Within r2SCAN, Li₅NbO₅ (space group C2/m, No. 12) is found to have an atomic volume of 9.8 A^3/atom.
CaRu2C2 (space group Fddd) was studied in r2SCAN, at 300 K with vibrations, where its equilibrium volume at 300 K (r2SCAN + phonons) equals 13.56 A^3/atom.
Within r2SCAN, SrRh2Ge2 (space group I4/mmm) is found to have a ρ(300 K) for 8 nm × 8 nm wire (r2SCAN, SOC-corrected where applicable) of 23.6 μΩ·cm, an electron transport relaxation time τ_tr at 300 K (Drude model, r2SCAN, incl. any SOC correction) of 19.5 fs, a ρ_ph(77 K) from Ziman's formula (r2SCAN, with any SOC correction) of 2.55 μΩ·cm, a plasma energy ħω_p calculated with r2SCAN, including any SOC shift of 4.07 eV, a relative increase in electron-phonon resistivity with temperature at 300 K in r²SCAN (spin-orbit correction included, if any) of 0.358 % per K and a maximum-to-minimum directional resistivity ratio from r2SCAN with any spin-orbit coupling correction of 1.86.
Within AMSET without the carriers' screening of phonons (r2SCAN's bands fitted to HSE06's, with spin-orbit coupling), zirconium diselenide (ZrSe₂) (space group P3̄m1, No. 164) is found to have a POP share of the total hole scattering rate at 600 K (pure crystal) of 94 %, a p-type power factor anisotropy at 600 K (AMSET, best-axis peak over worst-axis value at the same doping) of 1.4, an AMSET best-axis power factor S²σ at optimal hole doping at 600 K of 9.6 μW/(cm K²), a σ (p = 10¹⁹ cm⁻³, 600 K, AMSET) of 36 S/cm and a μ_h (p = 10¹⁹ cm⁻³, 600 K, AMSET) of 22 cm²/(V s).
Within r2SCAN, KCu2TaS4 (space group Ama2) is found to have an atomic volume of 23.7 A^3/atom.
Ni₄SnAs₃ (space group Imm2, No. 44) was studied in r2SCAN+rVV10, where its ρ equals 8.25 g cm⁻³, its energy above the convex hull of competing phases equals 11 meV per atom, its cohesive energy equals 4.33 eV/atom and its density of states at the Fermi level equals 0.40 per eV per atom.
Within r2SCAN, Pd₄Cu₃Al₂ (space group P3̄m1, No. 164) is found to have a calculated E_gap of 0.00 eV.
Within HSE06, antifluorite K2O (space group Fm-3m) is found to have a calculated direct band gap of 3.66 eV.